{"formula": "a C vacancy near the interface of SiO2 on 4H-SiC(11-20)", "case": "3.8 Å into the 4H-SiC from interface 2, at a site bonded to 4 Si", "xc": "DFT-HSE06", "remark": "one site in one model; a metastable level; includes a wider rearrangement of the stack; the carrier is trapped on other atoms nearby; this method missed its lab check", "transition level above valence band of 4H-SiC (-1/-2) [eV]": 2.57, "transition level below conduction band of 4H-SiC (-1/-2) [eV]": 0.57, "transition level above valence band of amorphous SiO2 (-1/-2) [eV]": 4.69, "transition level below conduction band of amorphous SiO2 (-1/-2) [eV]": 2.78}